Simulation summary

ThOs2B2 (Fddd), +1.5% biaxial strain in the (010) plane
functional: DFT (r2SCAN)
density of states within about 0.2 eV of the Fermi energy: 0.278 states/eV per atom
elastic strain energy: 8.013 meV per atom
mean in-plane normal stress in the tension-positive convention: 5.537 GPa

LuPt2Si2 (lutetium platinum silicide) (I4/mmm, no. 139)
functional: r²SCAN+D3(BJ)-ATM
density of states within about 0.2 eV of the Fermi energy: 0.518 states/eV per atom

Mo3Nb2VS12 (molybdenum niobium vanadium sulfide), nanosheet, +3% biaxial strain in its plane
functional: DFT (PBEsol)
density of states within about 0.2 eV of the Fermi energy: 0.428 states/eV per atom

RbC8 (rubidium carbide) (P6/mmm, no. 191), +2% biaxial strain in the (0001) plane, other dimensions held
functional: PBE+D3
density of states within about 0.2 eV of the Fermi energy: 0.245 states/eV per atom
mean in-plane normal stress in the tension-positive convention: 11.80 GPa

In-La-Tl-Ga compound In3La3TlGa2 (P-6, no. 174)
functional: DFT (PBE)
density of states within about 0.2 eV of the Fermi energy: 0.612 states/eV per atom

TaNb3N4 (tantalum niobium nitride) (Pm, no. 6), +1% uniaxial strain along [010], other dimensions held
functional: DFT (LDA)
density of states within about 0.2 eV of the Fermi energy: 0.306 states/eV per atom

La2FeAlO6 (lanthanum iron aluminum oxide) (P4/mmm, no. 123), at 20 GPa
functional: DFT (PBEsol)
density of states within about 0.2 eV of the Fermi energy: 0.245 states/eV per atom
spin polarization around the Fermi energy: -61.90 %

Zn-Sc-Zr compound ZnScZr2 (Pmm2, no. 25), at 6 GPa
functional: DFT (PBE)
density of states within about 0.2 eV of the Fermi energy: 0.988 states/eV per atom